Compound; Theory; Remark; Result
GaAs/ZnCdSe (Zn fraction 0.875) heterojunction, coherently strained to (110)-oriented GaAs; HSE06 with spin–orbit coupling; this method failed a lab check: barrier for electrons; electron barrier from the first layer into the second -0.035 eV
AlGaAs (Al fraction 0.0625)/AlAs heterojunction, coherently strained to (001)-oriented GaAs; HSE06 with spin–orbit coupling; -; "electron barrier from the first layer into the second 0.048 eV; hole barrier from the first layer into the second 0.550 eV; theoretical first layer's gap 1.373 eV; theoretical second layer's gap 1.971 eV"
Yb3Si5 in contact with Cd2SeTe(001); r²SCAN with HSE06 band edges; "this method failed a lab check: a barrier's change between two contacts on one III–V crystal; this method failed a lab check: a barrier's change between two nitrides or other such compounds on Si or Ge"; "electron barrier -0.53 eV; hole barrier 1.63 eV"
L12 NbIr3(111) deposited on hexagonal Cr2AlC(0001); r²SCAN+rVV10; -; "work of separation 6.31 J/m²; shortest distance across 2.61 Å; contact potential 0.54 eV"
vertical arsenene/GaSe heterostructure of monolayers; HSE06 with r²SCAN's spin-orbit shift; -; "theoretical lower sheet's gap 2.983 eV; theoretical upper sheet's gap 2.117 eV"
crystalline Be on amorphous ZrO2 with 4.5 O/nm² between them; r²SCAN with HSE06 band edges; "a learned potential made the glass; doubtful"; hole barrier 4.121 eV
ZrH in contact with β-Ga2O3(100); r²SCAN with HSE06 band edges; this method failed its lab check; "electron barrier 0.24 eV; hole barrier 3.95 eV"
vertical SnS/WSi2N4 heterostructure of monolayers; HSE06 with r²SCAN's spin-orbit shift; -; "theoretical lower sheet's gap 2.730 eV; theoretical upper sheet's gap 2.126 eV"
triclinic CaGe2O5(010) deposited on rhombohedral CaPtF6(12-32); r²SCAN+rVV10; -; "work of separation 0.98 J/m²; shortest distance across 2.19 Å; interface dipole 0.41 eV"
Cmc21 MoP2(021) on C2/c ZnSiO3(110); r²SCAN+rVV10; this method failed a lab check: work of separation; work of separation 1.20 J/m²
RhBi on 4H-SiC(000-1); DFT-r2SCAN; -; interface energy 0.95 J/m²
interface between Co3Hf and a-HfSiO4; DFT-r2SCAN; a learned potential made the glass; "work function of the parted electrode 3.829 eV; unrelaxed work of separation 1.889 J/m²"
GaP/In0.125Al0.125Ga0.75P heterojunction, coherently strained to (001)-oriented GaP; HSE06 with spin–orbit coupling; -; "electron barrier from the first layer into the second -0.108 eV; hole barrier from the first layer into the second -0.001 eV; theoretical first layer's gap 2.218 eV; theoretical second layer's gap 2.109 eV"
ML MoSe2 on a Ti(10-11) electrode; r²SCAN+rVV10 with HSE06 band edges; "the sheet didn't stay whole; this method failed a lab check: a barrier's change between two contacts, against spectra"; "electron barrier 0.943 eV; hole barrier 0.863 eV"
cubic Rb2TeCl6(110) deposited on orthorhombic P2O5(100); r²SCAN+rVV10; -; "work of separation 0.21 J/m²; shortest distance across 2.95 Å; interface dipole -0.13 eV"
Na(110)/Mo2C(111) stack; r²SCAN+rVV10; -; "work of separation 1.49 J/m²; work of adhesion (at most twice the metal's surface energy) 0.53 J/m²; contact angle 0 degrees; spacing 1.70 Å"
CoSn2 in contact with AlGaN2(000-1); DFT-r2SCAN; -; interface energy 1.76 J/m²
MgPd in contact with 3C-SiC(110); DFT-r2SCAN; -; interface energy 1.95 J/m²
Pb(001)/Mo2C(111) stack; r²SCAN+rVV10; -; "work of separation 2.08 J/m²; work of adhesion (at most twice the metal's surface energy) 0.93 J/m²; contact angle 0 degrees; spacing 1.39 Å"
ML WSSe (S side down) on an In(001) electrode; r²SCAN+rVV10 with HSE06 band edges; this method failed a lab check: a barrier's change between two contacts, against spectra; "electron barrier 0.37 eV; hole barrier 1.56 eV"
cubic PbS(110)/orthorhombic LiB3O5(100) interface; r²SCAN+rVV10 with HSE06 band edges; -; valence offset (film less substrate) 4.91 eV
interface between NbZr and a-ZrO2; DFT-r2SCAN; "a learned potential made the glass; this method failed a lab check: effective work function on HfO₂"; effective work function 3.766 eV
Pm-3m LaPd3(100) on Fm-3m LiI(100); r²SCAN+rVV10; this method failed a lab check: work of separation; work of separation 0.97 J/m²
PbSn0.75Ti0.25O3/Sr0.5Pb0.5Hf0.25Ti0.75O3 on PbSn0.75Ti0.25O3(001); a dielectric-dependent hybrid with spin–orbit coupling; this method failed a lab check: barrier for electrons; electron barrier from the first layer into the second -0.500 eV